BaSrMgAs$_{2}$ (Cm)
functional: DFT (r2SCAN)
⟨ε$_{∞}$⟩: 7.732
n$_{avg}$ (long-wavelength limit, mean over directions): 2.781